DFT results

When unstrained LaScO3 (Pnma) is measured, the static permittivity is 30 (298 K).
Task: estimate the r²SCAN+D3(BJ)-ATM result for perovskite LaScO₃ (+2.4% uniaxial strain along [010]).
Answer: static relative permittivity 31

Q: What does r2SCAN give for rhombohedral Rb₄BeP₂ (space group R3̄m, #166)?
A: The static relative permittivity is 8.